crystal, system, functional, remark, core-level Zn 2p3/2 binding-energy shift (relative to the substrate's own line) [eV]
bare amorphous InGaZnO4, "surface Zn atom (bonded to 4 O; 1.6 Å below the adsorbate-free surface's top heavy atom) beside reacted Ta(NMe2)5 (split into C8H24N4Ta (on Ga and O) and C2H6N (on Ga)), coverage 0.86 per nm²", HSE06 ΔSCF on r2SCAN+rVV10 geometries, "its lab check passed, but had no case like this; one small patch, and a learned potential made the glass; other products may be lower", -0.12